We ran PET-OMat-S (machine-learned potential) on a sheet of W2SeS3 and found that its formation energy is -0.76 eV per atom.

When LuV4Al8 (space group I4/mmm, #139) is calculated with DFT-PBE, the formation energy is -0.25 eV per atom.

When LaN (Fm-3m) is measured, the formation enthalpy is -72 kcal/mol (298 K). We ran DFT-r2SCAN on rock-salt LaN (space group Fm-3m, #225) (remark: doubtful: it includes the strain energy of another functional's geometry) and found that its formation energy is -1.59 eV per atom.

When PtNi2Si6 (space group P-3m1, #164) is calculated with rVV10, the formation energy is -0.23 eV per atom.